Computed values

amorphous InGaZnO4 of low density (5.24 g/cm³), Zn atom (bonded to 4 O; 3.73 Å from the defect) at interstitial H (charge -1; as a hydroxyl; nearest metals Ga at 2.5 Å, In at 2.6 Å, Zn at 2.8 Å, In at 3.0 Å and In at 3.1 Å) / DFT (r2SCAN) (remark: such values missed their lab check; a learned potential made the glass; metals trap two of the electrons, and in HSE06 such forms are almost never as stable as charge +1) / quadrupole coupling C_Q of ⁶⁷Zn 20.3 MHz / field-gradient asymmetry η 0.83